DFT results

## silica (SiO2) (P6222, No. 180)
rVV10 results
calculated band gap: 5.3 eV
lab value: SiO2 (α-quartz, P3121): band gap = 8.9 eV

## S4SnTi, two-dimensional structure
r²SCAN results
calculated band gap: 0.3 eV